Within r2SCAN+rVV10, La4N2Te2S [C2/m] (at 300 K) is found to have a size of cubic forces relative to harmonic forces in per cent for classical thermal motion of 15, a percent of heat-carrying phonon scattering due to four-phonon processes of 7 and a wave-like tunneling share of κL in percent of 3.